Na2YAgIBr5 (#1) | MACE-MPA-0 (machine-learned potential) | incompressibility: 11 GPa
HfZr2MoN4 (#139) | PET-OMat-S (machine-learned potential) | incompressibility: 255 GPa
LaPt4Zn (P-6m2) | GGA-PBEsol | incompressibility: 179 GPa
Ba6In2ON (Fm-3m) | GGA-PBEsol | incompressibility: 36 GPa
ZrAuIn (P-6m2) | PET-OMAD-S (machine-learned potential) | incompressibility: 119 GPa
CaTiB4 (#191) | GGA-PBEsol | incompressibility: 181 GPa
ZnHgSe2 (#8) | PET-OMat-S+D3(BJ) (machine-learned potential) | incompressibility: 53 GPa
SrMnIrP2 (#119) | PET-OMat-S (machine-learned potential) | incompressibility: 81 GPa
FrAgCuPo2 (#119) | HSE | incompressibility: 21 GPa
CaMg3Zn (I4mm) | SevenNet-0 (machine-learned potential) (remark: doubtful: the cell is unstable against strain in DFT) | incompressibility: 35 GPa
Ag2InO4 (I41/a) | GGA-PBEsol | incompressibility: 145 GPa
Zn3STe2 (#186) | Stillinger-Weber (force field) | incompressibility: 83 GPa
Cd2Hg2SSeTe2 (#35) | PET-OMAD-S (machine-learned potential) | incompressibility: 46 GPa
K4Pt2S2TeSe (#8) | r²SCAN | incompressibility: 33 GPa
TiMnRhGe (#216) | GGA-PBEsol | incompressibility: 227 GPa
rock-salt lanthanum phosphide | PET-OMAD-S (machine-learned potential) | incompressibility: 68 GPa [experiment: bulk modulus = 67 GPa]